Task: estimate the r2SCAN result for vacancy-mediated migration of potassium in intermetallic Ni₂Al₃ (P3̄m1) (on the Ni sublattice, in a pair with one Ni vacancy) (remark: in the lowest pair an atom of Al has filled the Ni vacancy and left its own site empty).
Answer: local magnetic moment on K in the most stable configuration 0 μ_B, relaxation volume Ω_rel of the lowest-energy state 17.8 Å3, d_min(K-Al) in the lowest-energy configuration 2.86 Å and d_min(K-Ni) in the lowest-energy configuration 3.15 Å